{"formula": "Se", "sg": "P3₂21, no. 154", "case": "external pressure of 4.5 GPa", "xc": "WC", "remark": "doubtful: it includes the strain energy of another functional's geometry", "enthalpy difference with respect to the C2/m structure [meV/atom]": -53.90}
{"formula": "alpha-Al₂O₃", "case": "external pressure of 7.5 GPa", "xc": "PBE+D3(BJ)", "remark": "doubtful: it includes the strain energy of another functional's geometry", "enthalpy difference with respect to the C2/m structure [meV/atom]": -67.29}
{"formula": "InS", "sg": "P6̄m2, no. 187", "case": "external pressure of 1.5 GPa", "xc": "PBE+D3(BJ)", "enthalpy difference with respect to the C2/m structure [meV/atom]": 36.35}